Calculated properties

A nearest-neighbor Ga_As–V_As pair in cubic gallium arsenide (charge 0, spin 1/2, about C1 symmetry, nucleus: As with 4 Ga at 2.40 to 2.51 Å, 3.8 Å from the atom with the most spin) was studied in PBEsol on HSE06 geometries, where its C_Q(⁷⁵As) equals -31.2 MHz and its integrated spin magnetization in the atom's Voronoi volume equals 0.053 electrons.